| Formula | Symmetry | Case | Functional | Result |
|---|---|---|---|---|
| Zr2PdSb3 | P-4m2 | (001) plane strained biaxially by +1.5% | PBEsol+DMFT | highest long-lived on-site d-electron moment in the paramagnetic (PM) phase 0.029 μ_B; instantaneous d-shell moment (maximum over sites) 0.752 μ_B; quasiparticle mass enhancement 1.007 |
| Hf2Nb2Zn | I4/mmm | - | PBEsol+DMFT | highest long-lived on-site d-electron moment in the paramagnetic (PM) phase 0.109 μ_B; instantaneous d-shell moment (maximum over sites) 1.739 μ_B; quasiparticle mass enhancement 1.053 |
| K2MnCl4Br2 | I4/mmm | -1.2% biaxial strain in the (001) plane | PBEsol+DMFT | highest long-lived on-site d-electron moment in the paramagnetic (PM) phase 3.295 μ_B; instantaneous d-shell moment (maximum over sites) 3.503 μ_B |
| Ni3S | Cmcm | - | PBEsol+DMFT | highest long-lived on-site d-electron moment in the paramagnetic (PM) phase 0.189 μ_B; instantaneous d-shell moment (maximum over sites) 0.999 μ_B; quasiparticle mass enhancement 1.739 |
| Cu2Sb-type manganese aluminum germanide | - | P = 15 GPa | PBEsol+DMFT | highest long-lived on-site d-electron moment in the paramagnetic (PM) phase 1.790 μ_B; instantaneous d-shell moment (maximum over sites) 2.465 μ_B |
| CaFeCoP2 | I-4m2 | cell parameters taken from BaFeCoP2 | PBEsol+DMFT | highest long-lived on-site d-electron moment in the paramagnetic (PM) phase 0.186 μ_B; instantaneous d-shell moment (maximum over sites) 1.737 μ_B; quasiparticle mass enhancement 1.225 |
| SmRh3C | Pm-3m | - | PBEsol+DMFT | highest long-lived on-site d-electron moment in the paramagnetic (PM) phase 0.000 μ_B; instantaneous d-shell moment (maximum over sites) 1.242 μ_B; quasiparticle mass enhancement 1.100 |
| Co4Ti3Al | Im-3m | - | PBEsol+DMFT | highest long-lived on-site d-electron moment in the paramagnetic (PM) phase 0.388 μ_B; instantaneous d-shell moment (maximum over sites) 1.608 μ_B; quasiparticle mass enhancement 1.609 |